Computed values

IrSbTe (space group #198)
functional: r2SCAN meta-GGA
shear modulus of elasticity: 89 GPa
Young's modulus of elasticity: 218 GPa

half-Heusler MgNiBi
functional: r2SCAN meta-GGA
formation energy: -0.21 eV atom⁻¹